First-principles data

Formula & Space group & Theory & ⟨V$_{Bader}$⟩(Cu) [Å^3] & ⟨V$_{Bader}$⟩(Cd) [Å^3] & ⟨V$_{Bader}$⟩(Ge) [Å^3] & ⟨V$_{Bader}$⟩(Te) [Å^3] & ⟨V$_{Bader}$⟩(S) [Å^3] \\
\hline
Cu$_2$CdGeTe$_2$S$_2$ & C2, #5 & r2SCAN & 15.5 & 21.7 & 17.5 & 35.3 & 25.2 \\